Calculated properties

scalar-relativistic r2SCAN gives the isolated neutral Be–Ta diatomic system (lowest state identified, negative values mean the tantalum end is negative) a net electric dipole at a pair distance of 0.15 Å of -0.08 D, a net electric dipole at a pair distance of 0.2 Å of -0.04 D, a net electric dipole at a pair distance of 0.25 Å of 0.03 D, a net electric dipole at a pair distance of 0.3 Å of 0.09 D, a net electric dipole at a pair distance of 0.35 Å of 0.77 D and a net electric dipole at a pair distance of 0.4 Å of 0.93 D. ωB97M-V without VV10//ωB97X-D3(BJ) gives gaseous NbCl (name: niobium monochloride) a permanent electric dipole moment of 4.00 D. ωB97M-V without VV10//ωB97X-D3(BJ) gives gaseous S2F10 (name: disulfur decafluoride) a permanent electric dipole moment of 0.00 D. ωB97M-V without VV10//ωB97X-D3(BJ) predicts that gaseous SbH(NHMe)2 (name: hydridobis(methylamido)antimony) has a permanent electric dipole moment of 1.35 D. ωB97M-V without VV10//ωB97X-D3(BJ) gives gaseous ZnCl2(NHMe2) (name: dichloro(dimethylamine)zinc) a permanent electric dipole moment of 6.33 D. scalar-relativistic r2SCAN predicts that the isolated neutral N–Te diatomic system (lowest state identified, negative values mean the tellurium end is negative) has a net electric dipole at a pair distance of 1 Å of -1.17 D, a net electric dipole at a pair distance of 1.1 Å of 0.88 D, a net electric dipole at a pair distance of 1.2 Å of 1.63 D, a net electric dipole at a pair distance of 1.3 Å of 2.12 D, a net electric dipole at a pair distance of 1.4 Å of 2.44 D and a net electric dipole at a pair distance of 1.5 Å of 2.63 D. ωB97X-D3(BJ) gives gaseous IrH(C2H4)(SiH3)(acac) (acac: acetylacetonate) a magnitude of the dipole moment of 3.88 D. ωB97M-V without VV10//ωB97X-D3(BJ) gives gaseous HfF(OH)3 (name: fluorotrihydroxohafnium) a permanent electric dipole moment of 2.95 D. ωB97M-V without VV10//ωB97X-D3(BJ) gives gaseous MnMe(CO) (name: carbonyl(methyl)manganese) (remark: a structure keeps a stray imaginary mode) a permanent electric dipole moment of 0.05 D. PBE0-D3(BJ) gives gaseous EtCpH (EtCpH: 1-ethylcyclopentadiene) a dipole moment (magnitude) of 0.83 D, a highest occupied molecular orbital (HOMO) level of -6.03 eV, a theoretical energy gap between the HOMO and LUMO of 5.59 eV, a zero-point correction of 392.3 kJ/mol and a standard molar entropy at 298 K of 339 J/(mol K). PBE0-D3(BJ) gives gaseous Cr(CO)5(SMe2) a total dipole moment of 5.25 D, an energy of the highest-lying occupied molecular orbital of -6.44 eV, a theoretical HOMO/LUMO gap, ΔE_H-L of 4.96 eV, a ZPE correction to the electronic energy of 319.0 kJ/mol, a standard molar entropy at 298 K of 544 J/(mol K) and a strongest infrared absorption peak, harmonic wavenumber of 2057 cm^-1. ωB97X-D3(BJ) gives gaseous Rh(SiH2Cl)(acac)Cl (acac: acetylacetonate) a magnitude of the dipole moment of 6.02 D. ωB97X-D3(BJ) predicts that gaseous Ru(cymene)(chd) (chd: 1,3-cyclohexadiene, cymene: p-cymene) has a magnitude of the dipole moment of 2.34 D. scalar-relativistic r2SCAN predicts that an isolated pair of neutral P and S atoms (lowest electronic state found, positive if the S end is positive) has a net electric dipole at a pair distance of 0.125 Å of -0.41 D, a net electric dipole at a pair distance of 0.15 Å of -0.60 D, a net electric dipole at a pair distance of 0.2 Å of -0.36 D, a net electric dipole at a pair distance of 0.25 Å of 0.49 D, a net electric dipole at a pair distance of 0.3 Å of 0.27 D and a net electric dipole at a pair distance of 0.35 Å of 0.20 D. scalar-relativistic r2SCAN gives the isolated neutral N–Al diatomic system (lowest state identified, negative values mean the aluminum end is negative) a net electric dipole at a pair distance of 0.3 Å of -0.86 D, a net electric dipole at a pair distance of 0.35 Å of -0.75 D, a net electric dipole at a pair distance of 0.4 Å of -0.99 D, a net electric dipole at a pair distance of 0.45 Å of -1.27 D, a net electric dipole at a pair distance of 0.5 Å of -1.43 D and a net electric dipole at a pair distance of 0.6 Å of -1.39 D. PBE0-D3(BJ) gives gaseous Se(SiMe3)Cl a total dipole moment of 2.97 D, an energy of the highest-lying occupied molecular orbital of -6.57 eV, a theoretical HOMO/LUMO gap, ΔE_H-L of 4.51 eV, a ZPE correction to the electronic energy of 296.9 kJ/mol, a standard molar entropy at 298 K of 425 J/(mol K) and a strongest infrared absorption peak, harmonic wavenumber of 862 cm^-1.